{"compound": "HfVO4", "space_group": "P21/c", "method": "DFT (r2SCAN)", "length of lattice vector a [Å]": 4.880, "length of lattice vector b [Å]": 5.221, "length of lattice vector c [Å]": 10.05, "crystal density [g/cc]": 7.638, "avg. NN distance rNN [Å]": 1.921, "lattice parameter β (conventional cell) [deg]": 94.50}